First-principles data

1. c-BN, substitutional arsenic impurity at the boron site, 1 × 10²⁰ cm⁻³ defects in the +1 charge state, 1 unpaired electron each, excluding scattering by free carriers: r²SCAN + T-matrix and Boltzmann transport (remark: this method missed its lab check on dopants that give free carriers; the defect's scattering is probably a little low; leaves out scattering by the defect's spin or reorientation) mean phonon-defect scattering rate (3 THz) 0.95 ns⁻¹, mean phonon-defect scattering rate (4 THz) 3.9 ns⁻¹, mean phonon-defect scattering rate (6 THz) 61 ns⁻¹, mean phonon-defect scattering rate (8 THz) 610 ns⁻¹, mean phonon-defect scattering rate (12 THz) 120 ns⁻¹, mean phonon-defect scattering rate (16 THz) 130 ns⁻¹
2. Ru(101̄5) with adsorbed RuO₄: detailed balance with unit sticking on RPBE//rev-vdW-DF2 (remark: the same calculation in rev-vdW-DF2 missed its lab check on binding energies) log10 of the desorption rate constant in s⁻¹ (200 °C) -31.9, log10 of the desorption rate constant in s⁻¹ (300 °C) -23.3, log10 of the desorption rate constant in s⁻¹ (400 °C) -17.4
3. amorphous SiBCN with 8% H and one added Mo atom, charge 0 e, most stable site in each amorphous cell, cell-averaged: DD-PBE0 on r²SCAN geometries (remark: not checked against measurements; the glass is a bond-switching model; the guest binds to a flaw of the glass in some cells; the glass settled further in some cells) solution energy (against a free Mo atom) -4.64 eV
4. Ta(C₂H₅)I₄ on the Al-terminated (110) surface of Al₃Ta: rev-vdW-DF2 (remark: this method missed its lab check) formation energy (against Ta(s), CH4(g), HI(g) and H2(g)) -3.59 eV
5. carbon-bridged OSG (SiCOH) with bridging CH₂:O = 1:3 (model Si₃₂C₁₆O₄₈H₃₂), reaction Si-C + HCl → Si-Cl + H-C of one molecule with one Si-C bond, precursor complex at one representative site, r(Si–C) = 1.86 Å, first shell of attacked Si: 2 O + 2 C, of leaving C: 2 H + 2 Si, at 107°, 110° and 115° from the C–Si bond: r²SCAN+rVV10 (remark: the glass is a bond-switching model) Bader charge of the attacked Si 3.04 e, Bader charge of the leaving C -1.44 e, Bader charge of the molecule's Cl -0.44 e, Bader charge of the transferred H 0.40 e
6. amorphous phase of In-Ga-Zn-O with 1:1:4 cation stoichiometry, Zn atom (bonded to 4 O; 3.93 Å from the defect) at interstitial H (charge -1; as H on metal; nearest metals Ga at 1.6 Å, Zn at 2.6 Å, Zn at 2.9 Å, Zn at 3.0 Å and Zn at 3.0 Å): r2SCAN meta-GGA (remark: such values missed their lab check; a learned potential made the glass; usually not the lowest form at this charge) quadrupole coupling C_Q of ⁶⁷Zn 20.0 MHz, field-gradient asymmetry η 0.66
7. gaseous Si(OMe)3(hfac), hfac: hexafluoroacetylacetonato: PBE0-D3(BJ) shortest Si-O distance (centre to ligand) 1.610 Å, longest Si-O distance (centre to ligand) 3.250 Å, intrinsic atomic orbital charge on the central Si 1.83 e, Bader charge on the central Si 3.28 e
8. a-Si₂N₂O (NH₂: 1.7 nm⁻², OH: 3.4 nm⁻², NH: 3.4 nm⁻²), reaction Ru(tmm)(CO)3 → Ru(tmm)(CO)2* + CO (Ru(tmm)(CO)3 = tricarbonyl(trimethylenemethane)ruthenium) at a full inhibitor layer of (dimethylamino)trimethylsilane (bound by SiMe3(NMe2) + H* → SiC3H9* + C2H7N; 2.5 per nm²), less one molecule per cell,, supercell area 1.18 nm², p_gas = 10 Pa: transition-state theory on rev-vdW-DF2//r²SCAN+rVV10 (remark: not checked against measurements; its edge-sharing tetrahedra may be unusually reactive; one patch of a glass that a learned potential made; the slab has a lower form; with estimated vibrations) log10 of the net rate per site in s⁻¹, ignoring competing reactions (150 °C) -17.4, log10 of the net rate per site in s⁻¹, ignoring competing reactions (250 °C) -14.1, log10 of the net rate per site in s⁻¹, ignoring competing reactions (350 °C) -11.8
9. gas-phase ligand exchange Cu(dmap)2 + AlH3 → CuH(dmap) + AlH2(dmap), dmap: 1-dimethylamino-2-propoxide: ωB97M-V//ωB97X-D3(BJ) Eckart tunneling factor at the highest transition state (100 °C) 1, Eckart tunneling factor at the highest transition state (200 °C) 1, Eckart tunneling factor at the highest transition state (300 °C) 1, Eckart tunneling factor at the highest transition state (400 °C) 1
10. gas-phase reaction GaCl3(AsH3) → GaCl3 + AsH3: ωB97M(2)//PBE0-D3(BJ) (remark: this method missed its lab check) bond dissociation enthalpy at 298 K 52.5 kJ/mol
11. amorphous phase of In-Ga-Zn-O with 5:1:6 cation stoichiometry, O atom (bonded to 1 In and 3 Zn at 1.92 to 2.47 Å), quenched sample no. 3, free of defects: HSE06 on r²SCAN geometries (remark: such values missed their lab check; a learned potential made the glass) quadrupole coupling C_Q of ¹⁷O 3.86 MHz
12. H interstitial near the Al₂O₃–Si(001) interface, 0.2 Å into the Si from interface 2, the lower (001) face of Si against Al2O3, bonded to 1 O at charge +1, bonded to 1 Si at charge -1, Fermi level at the VBM of Si, against H2 molecules: HISS (remark: one site in one model; not converged with the cell's size; its depth differs with its charge; not checked against measurements) formation energy (charge +1) -0.22 eV
13. hexagonal InN, substitutional arsenic impurity at the indium site, +2 charge state, 1 × 10²⁰ defects per cm³, excluding scattering by free carriers, isotropic average: HSE06 (partly with r²SCAN force constants) + T-matrix and Boltzmann transport (remark: the same calculation in r2SCAN missed its lab check on dopants that give free carriers; the defect's scattering is probably a little low) lattice thermal conductivity at 300 K (free paths limited by boundaries to 20 nm) 9.81 W/(m K), lattice thermal conductivity at 300 K (free paths limited by boundaries to 100 nm) 21.2 W/(m K), lattice thermal conductivity at 300 K (free paths limited by boundaries to 1000 nm) 41.5 W/(m K)
14. gas-phase dissociation Ru(OMe) → Ru + OCH3: B2GP-PLYP-D3(BJ)//ωB97X-D3(BJ) (remark: not checked against measurements; an atom's spin-orbit lowering may be too small) bond dissociation energy at 0 K 2.78 eV
15. Be₁₇Nb₂ [R3̄m], after r2SCAN structural relaxation: DFT (PBEsol) ballistic conductance per area (across the (0001) plane) 0.514 ×10¹⁵ S/m², ballistic conductance per area (across the (10-10) plane) 0.481 ×10¹⁵ S/m², ballistic conductance per area (across the (11-20) plane) 0.479 ×10¹⁵ S/m², ballistic conductance per area (across the (10-11) plane) 0.498 ×10¹⁵ S/m²
16. gas-phase reaction Ge(NEt2)4 + HF → GeF(NEt2)3 + HNEt2: PBE0-D3(BJ) (remark: not checked against measurements; the reactants first form a complex; the barrier from the reactants' complex may be much higher) activation enthalpy at 298 K (one step, from separated reactants) 1.1 kJ/mol, activation entropy at 298 K and 1 bar (one step, from separated reactants) -169 J/(mol K)